Formula	System	Theory	Remark	0 K thermochemical threshold energy [eV]
reaction AlCl2(NCO)(g) + e⁻ → AlCl2⁺(g) + NCO(g) + 2e⁻	-	CCSD(T)//ωB97X-D3(BJ)	not checked against measurements	13.04
dissociative electron ionisation of an isolated SnH2(CF3) molecule into SnH(CF3)⁺, atomic hydrogen and 2 outgoing electrons	-	ωB97M-V//ωB97X-D3(BJ)	not checked against measurements	10.88
gas-phase dissociative ionization e⁻ + GeMe2(OMe)2 → GeMe2(OMe) + OCH3⁺ (rearranged) + 2 e⁻	-	PBE0-D3(BJ)//ωB97X-D3(BJ)	not checked against measurements	11.18
dissociative attachment process e + SnBrI2 → I + SnBrI⁻ in the gas phase	-	B2GP-PLYP-D3(BJ)//ωB97X-D3(BJ)	not checked against measurements	-0.81
the gas-phase dissociative electron attachment e⁻ + B(vinyl)3 → B(vinyl)2⁻ + C2H3	-	ωB97M-V//ωB97X-D3(BJ)	not checked against measurements	4.07
gas-phase dissociative electron attachment e⁻ + Ta(NtBu)Br3 → Ta(NtBu)Br2 + Br⁻	-	PBE0-D3(BJ)//ωB97X-D3(BJ)	not checked against measurements	1.00
dissociative attachment process e + WBr5 → Br + WBr4⁻ in the gas phase	-	CCSD(T)//ωB97X-D3(BJ)	not checked against measurements; a large triples correction	-0.40
polar dissociation of an isolated CrOF3 molecule to CrF3⁺ and O⁻ by electron impact	-	CCSD(T)//ωB97X-D3(BJ)	not checked against measurements; some of this molecule's thresholds have a large triples correction	14.21
dissociative electron ionisation of an isolated SnCl2Br molecule into SnClBr⁺, atomic chlorine and 2 outgoing electrons	-	ωB97M-V//ωB97X-D3(BJ)	not checked against measurements	11.60
gas-phase ion-pair formation e⁻ + GeH2(OMe) → GeH2⁻ + OCH3⁺ (rearranged) + e⁻	-	ωB97M-V//ωB97X-D3(BJ)	not checked against measurements	8.68
gas-phase ion-pair formation e⁻ + CoCl2(py) → CoCl2⁻ + pyridine⁺ + e⁻	py: pyridine	B2GP-PLYP-D3(BJ)//ωB97X-D3(BJ)	not checked against measurements; spin-contaminated	7.81
WF4(NH2) + F⁺ + 2e⁻ channel in the electron ionization of gas-phase WF5(NH2)	-	PBE0-D3(BJ)//ωB97X-D3(BJ)	not checked against measurements	21.73
dissociative electron attachment to gas-phase RuBr3 yielding Br⁻ and RuBr2	-	CCSD(T)//ωB97X-D3(BJ)	not checked against measurements	-1.31
gas-phase dissociative electron attachment e⁻ + SnMe(vinyl) → SnMe + C2H3⁻	-	r2SCAN-D4//ωB97X-D3(BJ)	not checked against measurements	2.11
the gas-phase dissociative ionization e⁻ + Hf(OEt)2 → Hf(OEt) + OEt⁺ (rearranged) + 2 e⁻	-	ωB97M-V//ωB97X-D3(BJ)	not checked against measurements	11.38
gas-phase DEA pathway of In(OH)3 with In(OH)2⁻ as the ionic fragment and OH as the neutral fragment	-	CCSD(T)//ωB97X-D3(BJ)	not checked against measurements	1.14
dissociative attachment process e + MoSCl2 → S + MoCl2⁻ in the gas phase	-	r2SCAN-D4//ωB97X-D3(BJ)	not checked against measurements	2.45
dissociative attachment process e + TaCl5 → Cl + TaCl4⁻ in the gas phase	-	ωB97M-V//ωB97X-D3(BJ)	not checked against measurements; a ground state's spin is unsure	1.59
CH2FCH2 + H⁺ + 2e⁻ channel in the electron ionization of gas-phase C2H5F	parent molecule: fluoroethane	B2GP-PLYP-D3(BJ)//ωB97X-D3(BJ)	this method's mean absolute error is over its lab check's limit	17.85
gas-phase ion-pair formation e⁻ + Ir(C5Me5)(CO) → Ir(CO)⁻ + C5Me5⁺ + e⁻	-	ωB97M-V//ωB97X-D3(BJ)	not checked against measurements; far from the other functionals; a ground state's spin is unsure	9.22
the gas-phase ion-pair formation e⁻ + GaH2(NH2) → GaH2⁺ + NH2⁻ + e⁻	-	B2GP-PLYP-D3(BJ)//ωB97X-D3(BJ)	not checked against measurements	10.30
the gas-phase dissociative ionization e⁻ + CHCl=CHCl → CHCl⁺ + CHCl + 2 e⁻	parent molecule: (Z)-1,2-dichloroethylene	ωB97M-V//ωB97X-D3(BJ)	a ground state's spin is unsure	15.63
dissociative electron attachment to gas-phase GeCl2(CO) yielding Cl⁻ and GeCl(CO)	-	r2SCAN-D4//ωB97X-D3(BJ)	not checked against measurements	-0.06
the gas-phase dissociative electron attachment e⁻ + LuF2 → LuF + F⁻	-	CCSD(T)//ωB97X-D3(BJ)	not checked against measurements	2.37